Computed values

Crystal & Symmetry & Functional & Heat of formation [eV atom⁻¹] \\
\hline
Hf4NiPd7Pb4 & P-43m & hybrid DFT (HSE06) & -0.61 \\